Compound; System; Theory; Remark; Result
underdense amorphous InGaZnO₄ of density 5.53 g/cm³; In atom (bonded to 5 O at 2.07 to 2.28 Å), defect-free, quenched sample 2; HSE06 on r2SCAN geometries; "such values missed their lab check, which had only other elements; a learned potential made the glass; the sign means little, as η is near 1"; quadrupole coupling C_Q of ¹¹⁵In -102 MHz
amorphous oxide with a metal composition of In:Ga:Zn = 1:1:2; "In atom (bonded to 5 O; 3.90 Å from the defect) at interstitial H (charge -1; as H on metal; nearest metals Zn at 1.7 Å, Zn at 1.7 Å, Zn at 2.7 Å, In at 2.9 Å and Zn at 3.0 Å)"; HSE06 on r2SCAN geometries; "such values missed their lab check, which had only other elements; a learned potential made the glass; usually not the lowest form at this charge"; quadrupole coupling C_Q of ¹¹⁵In 235 MHz
amorphous In-Zn oxide (In:Zn = 5:1); "In atom (bonded to 6 O; 3.87 Å from the defect) at an O vacancy holding one H (charge +1; as H on metal; the missing O was bonded to 4 In; nearest metals In at 2.2 Å, In at 2.3 Å, In at 2.5 Å, In at 2.7 Å and Zn at 2.9 Å)"; HSE06 on r2SCAN geometries; "such values missed their lab check, which had only other elements; a learned potential made the glass; the sign means little, as η is near 1"; quadrupole coupling C_Q of ¹¹⁵In -231 MHz
amorphous In-Ga-Zn oxide (In:Ga:Zn = 4:2:3); "In atom (bonded to 5 O; 2.52 Å from the defect) at an O vacancy holding two H (charge +2; as one H on metal and a hydroxyl; the missing O was bonded to 1 In, 1 Ga and 2 Zn; nearest metals Ga at 1.8 Å, Zn at 2.1 Å, In at 2.5 Å, Zn at 2.9 Å and Zn at 3.5 Å)"; LAK on r2SCAN geometries; "such values missed their lab check, which had only other elements; a learned potential made the glass"; quadrupole coupling C_Q of ¹¹⁵In 231 MHz
non-crystalline In-Ga oxide of metal composition In:Ga = 3:1; In atom (bonded to 6 O at 2.03 to 2.59 Å), defect-free, quenched sample 3; LAK on r2SCAN geometries; "such values missed their lab check, which had only other elements; a learned potential made the glass"; quadrupole coupling C_Q of ¹¹⁵In -348 MHz
amorphous oxide with a metal composition of In:Ga:Zn = 1:2:1; "In atom (bonded to 5 O; 3.50 Å from the defect) at interstitial H (charge -1; as H on metal; nearest metals Ga at 1.6 Å, Ga at 2.4 Å, Ga at 2.7 Å, Ga at 2.8 Å and Zn at 3.4 Å)"; DFT (r2SCAN); "such values missed their lab check, which had only other elements; a learned potential made the glass; usually not the lowest form at this charge; the sign means little, as η is near 1"; "quadrupole coupling C_Q of ¹¹⁵In -251 MHz; field-gradient asymmetry η 0.96"
non-crystalline In-Ga oxide of metal composition In:Ga = 1:1; "In atom (bonded to 5 O; 3.87 Å from the defect) at interstitial H (charge +1; as a hydroxyl; nearest metals Ga at 2.4 Å, In at 2.7 Å, Ga at 3.0 Å, Ga at 3.0 Å and In at 3.1 Å)"; DFT (r2SCAN); "such values missed their lab check, which had only other elements; a learned potential made the glass"; "quadrupole coupling C_Q of ¹¹⁵In -173 MHz; field-gradient asymmetry η 0.74"
amorphous oxide with a metal composition of In:Ga:Zn = 3:1:2; "In atom (bonded to 5 O; to 6 O without the defect; 3.59 Å from the defect) at an O vacancy (charge +2; the missing O was bonded to 3 In and 1 Zn; nearest metals Zn at 1.9 Å, In at 2.3 Å, In at 2.4 Å, In at 2.6 Å and In at 3.4 Å)"; LAK on r2SCAN geometries; "such values missed their lab check, which had only other elements; a learned potential made the glass; includes a lasting rearrangement of the glass"; quadrupole coupling C_Q of ¹¹⁵In -190 MHz
amorphous In-Ga-Zn oxide (In:Ga:Zn = 2:1:1); "In atom (neighbours O at 2.09, 2.16, 2.17, 2.24 and 2.33 Å; H at 1.88 Å; nearest metal Ga at 3.07 Å; 1.88 Å from the defect) at interstitial H (charge -1; as H on metal; nearest metals In at 1.9 Å, In at 1.9 Å, In at 2.9 Å, Zn at 3.3 Å and Ga at 3.4 Å)"; LAK on r2SCAN geometries; "such values missed their lab check, which had only other elements; a learned potential made the glass; usually not the lowest form at this charge"; "quadrupole coupling C_Q of ¹¹⁵In -149 MHz; field-gradient asymmetry η 0.12"
amorphous oxide with a metal composition of In:Ga:Zn = 3:1:1; In atom (bonded to 6 O at 2.13 to 2.26 Å), defect-free, quenched sample 3; DFT (r2SCAN); "such values missed their lab check, which had only other elements; a learned potential made the glass"; "quadrupole coupling C_Q of ¹¹⁵In -188 MHz; field-gradient asymmetry η 0.16"
amorphous In-Ga-Zn oxide (In:Ga:Zn = 4:1:1); In atom (bonded to 6 O at 2.06 to 2.54 Å), defect-free, quenched sample 1; HSE06 on r2SCAN geometries; "such values missed their lab check, which had only other elements; a learned potential made the glass"; quadrupole coupling C_Q of ¹¹⁵In -215 MHz
amorphous In-Ga oxide (In:Ga = 2:1); "In atom (bonded to 6 O; 3.73 Å from the defect) at an O vacancy (charge 0; the missing O was bonded to 4 In; nearest metals In at 1.9 Å, In at 2.1 Å, In at 2.2 Å, In at 2.6 Å and In at 3.6 Å)"; LAK on r2SCAN geometries; "such values missed their lab check, which had only other elements; a learned potential made the glass; it may ionize in a larger cell"; quadrupole coupling C_Q of ¹¹⁵In -194 MHz